{"formula": "MnBPO4(OH)2", "sg": "P3221", "xc": "r²SCAN+U", "electric field gradient V_zz at B [×10²¹ V/m²]": -0.35, "η of the EFG at B": 0.83, "unsigned quadrupole coupling constant (QCC) of B [MHz]": 0.347, "maximum boron nuclear quadrupole resonance (NQR) frequency [MHz]": 0.192, "electric field gradient V_zz at P [×10²¹ V/m²]": -2.13, "η of the EFG at P": 0.58}
{"formula": "lanthanum gold tin sulfide LaAuSnS", "sg": "R-3m", "xc": "r²SCAN+rVV10", "electric field gradient V_zz at S [×10²¹ V/m²]": -0.34, "η of the EFG at S": 0.00, "unsigned quadrupole coupling constant (QCC) of S [MHz]": 0.575, "maximum sulfur nuclear quadrupole resonance (NQR) frequency [MHz]": 0.288}